## Mo2NCl8 (space group P2/c)
r2SCAN+U+rVV10 results
stiffness coefficient c44: 5.5 GPa
stiffness coefficient c55: 9.2 GPa
stiffness coefficient c66: 7.0 GPa
stiffness coefficient c15: -0.6 GPa
stiffness coefficient c25: -1.2 GPa
stiffness coefficient c35: -1.1 GPa

## chinleite-(Nd) (NaNd(SO₄)₂·H₂O)
r²SCAN results
electron effective mass mn* (density of states): 0.58 m0
effective density of states for electrons at T = 300 K: 1.1e+19 per cm³
E_CB2 − E_CB1: 0.29 eV
effective mass (holes): 11 m0
density of states effective mass of holes: 15 m0
effective density of states in the valence band at 300 K: 1.5e+21 per cm³

## monoclinic Sc₆CSe₃S₂ (space group C2/m)
r²SCAN results
Sc 3d partial density of states at the Fermi level per eV per Sc atom: 0.76
C 2p partial density of states at the Fermi level per eV per C atom: 0.043
Se 4p partial density of states at the Fermi level per eV per Se atom: 0.063
S 3p partial density of states at the Fermi level per eV per S atom: 0.039

## monoclinic VAl (space group P2₁/m)
r²SCAN results
volume: 14.7 Å^3/atom

## tetragonal LaPdPtGa₂ (space group P4/nmm)
r²SCAN results
Re(ε) at 633 nm: -7.0
ε″(633 nm): 13

## Sr4GaMoO8 (space group Cmmm)
r2SCAN+U results
average QTAIM charge of Sr: 1.59 e
average QTAIM charge of Ga: 2.00 e
average QTAIM charge of Mo: 2.61 e
average QTAIM charge of O: -1.37 e

## tetragonal Pd₅Cu₄Ga (space group P4/mmm)
r²SCAN results
interband part of Im ε(ω) at a photon energy of 0.5 eV: 61
interband part of Im ε(ω) at a photon energy of 0.75 eV: 40
interband part of Im ε(ω) at a photon energy of 1 eV: 32
interband part of Im ε(ω) at a photon energy of 1.25 eV: 33
interband part of Im ε(ω) at a photon energy of 1.5 eV: 32
interband part of Im ε(ω) at a photon energy of 2 eV: 16

## orthorhombic CuAu₂Zn₃ (space group Cmmm)
r²SCAN results
Re(ε) at 633 nm: -16
ε″(633 nm): 12